Simulation summary

At the optB86b-vdW+SOC level, a CeAl2Ge2(11-20) slab [P-3m1] (slab thickness = 6.4 Å) shows a total magnetic moment per atom of 0.19 μ_B/atom.

At the WC level, a zinc atom occupying a nickel lattice site (ZnNi) in RhPdNiAl [F-43m] (substitution level 1/8) (remark: doubtful) shows a net μ_spin per cell of 5.54 μB.

According to rMS-RPBEl, lithium metathioborate [I-42d] has a hole effective mass mh* harmonically averaged over directions of 0.524 m₀.

According to DFT (LDA), a GaAlNAs(100) slab [Pmn2_1] (slab thickness = 13.9 Å) has a VBM depth below vacuum of 4.96 eV.

According to BEEF-vdW, TiNb4Mo5 [P4/mmm] has a theoretical band gap of 0.00 eV.

According to r2SCAN+D3(BJ), Te substituting for Se (site 3 of 3) in Sb4Se3 [R-3m] (5.56% Te) has a lattice constant a of 4.124 Å, a unit cell dimension c of 81.31 Å, an average bond length at the dopant site (3 nearest neighbors) of 2.999 Å and a change in cell volume per atom of 0.923 %.

According to DFT (r2SCAN), Sb substituting for Pt in a sheet of MnPt3O8 (1 in 9) has a VBM depth below vacuum of 6.17 eV.

According to HSEsol, Ga8N2As3PSb2 [C2] has a theoretical band gap of 1.11 eV.

According to vdW-DF3-opt2, an arsenic atom occupying a silicon lattice site (AsSi) in Sc3Si2 [P4/mbm] (substitution level 1/12) has a near-Fermi-level density of states (DOS, window half-width ≈ 0.4 eV) of 0.906 states/eV per atom.

At the TM level, an Y2ZnIn(110) slab [Fm-3m] (slab thickness = 5.1 Å) shows a near-Fermi-level density of states (DOS, window half-width ≈ 0.2 eV) of 1.049 states/eV per atom.

According to DFT (PBEsol), WMo3P6Sb2 [Cm] has a formation energy from the elements of -0.38 eV/atom.

At the DFT (PBEsol) level, a neutral cobalt monovacancy (VCo) in CoCuIn2 [P4/mmm] (32-atom cell, chemical potentials of the pure elements) shows an E_form of -0.53 eV.

According to rev-vdW-DF2, Ca substituting for Hf (15-fold site) in Hf5Si3 [P63/mcm] (1 in 20) has a near-Fermi-level density of states (DOS, window half-width ≈ 0.4 eV) of 0.485 states/eV per atom.

According to hybrid DFT (HSE06), BaCa3O4 [Pm-3m] (remark: doubtful: the cell and its end members may not have kept one structure) has a mixing energy relative to BaO and CaO in the Fm-3m structure of 174.0 meV atom⁻¹.

At the PBEsol+DMFT level, La2Rh2Au [P2/m] shows a max. long-lived d moment (PM state) of 0.042 μB, a maximum equal-time d-shell moment of 1.185 μB and a quasiparticle mass renormalization of 1.063.

At the r2SCAN+D3(BJ)-ATM level, a barium titanate(100) slab [C2/m] (slab thickness = 12.9 Å) shows an E_vac − E_CBM of 1.46 eV. Experimentally, BaTiO3 (P4mm) has an electron affinity of 3.82 eV.